Calculated properties

Task: estimate the DFT-r2SCAN result for the (100) surface of RhTaO4 [I41md].
Answer: adsorption energy of whole H2 in r2SCAN -0.90 eV

Q: What does r2SCANh give for Sc2Zr3Ir3Cu2Sn2Sb3 [R3m]?
A: The calculated band gap is 1.2 eV.

Q: What does DFT-HSE06 give for magnesium indium telluride (MgIn2Te4) [No. 82]?
A: The calculated band gap is 2.0 eV.

Q: What does DFT-r2SCAN give for Sc2Zr3HgB8Bi [No. 156]?
A: The density is 7.31 g/cm³, the cohesive energy is 6.01 eV/atom and the states at Fermi level is 0.197 per eV per atom.

Q: What does DFT-PBEsol give for La5ThAlGe5 [P21/m]?
A: The bulk modulus is 68 GPa.

Task: estimate the DFT-HSE06 result for Si15O8N14 [Pc].
Answer: calculated band gap 5.0 eV

Task: estimate the DFT-r2SCAN result for Sm2HfN3 [P21/m].
Answer: bulk modulus 192 GPa

Q: What does DFT-r2SCAN give for gadolinium titanium niobium oxide (GdTiNbO6) [No. 14]?
A: The bulk modulus is 130 GPa.

Task: estimate the RPA, on RPBE's structures result for the (111) surface of ZrIr2Zn [P4/mmm] (sites: 2).
Answer: adsorption energy of CO in the RPA -1.76 eV

Q: What does DFT-r2SCAN give for the (010) surface of TiGeSi [No. 63]?
A: The work function is 4.2 eV.

Task: estimate the r2SCAN+rVV10 result for cesium rubidium hafnium oxide (Cs2Rb2Hf5O12) [No. 147].
Answer: net magnetic moment 0.0 μB per atom

Task: estimate the DFT-r2SCAN result for manganese silicide (MnSi2) [No. 12].
Answer: calculated least direct gap 0.78 eV

Task: estimate the r2SCAN+U result for magnesium manganese oxide (Mg5MnO6) [No. 12].
Answer: shear modulus 119 GPa and Young's modulus 288 GPa

Q: What does r2SCAN+U give for Tl8Ru8O27 [C2]?
A: The density is 9.03 g/cm³ and the energy above competing phases is 20 meV/atom.

Task: estimate the DFT-r2SCAN result for a neutral O monovacancy (V_O) in magnesium gallium aluminum oxide (MgGaAlO4) [No. 91].
Answer: change of the net moment by a vacancy 0.00 μB

Task: estimate the DFT-r2SCAN result for W3ZnC2N2 [No. 194].
Answer: bulk modulus 335 GPa